DFT results

Calculations on the oxygen-vacancy–hydrogen complex near the interface of a-Al₂O₃-capped β-Ga₂O₃(-201) (3.1 Å deep in a-Al₂O₃, measured from interface 1) with DFT-r2SCAN (remark: one site in one model; the passivant doesn't stay bonded at the defect; includes a wider rearrangement of the stack; its depth differs with its charge; the same calculation in HSE06 missed its lab check) yield a (+3/+1) charge-state transition level above the valence-band edge of β-Ga₂O₃ of 2.36 eV. Calculations on C on O's site with added H near the interface of amorphous SiO2 on β-Ga2O3(-201) (3.2 Å deep, β-Ga₂O₃ side of interface 1) with DFT-HSE06 (remark: one site in one model; a metastable level; this method missed its lab check) yield a (+2/+1) charge-state transition level above the valence-band edge of β-Ga₂O₃ of 1.95 eV and a (+1/0) charge-state transition level above the valence-band edge of β-Ga₂O₃ of 2.90 eV.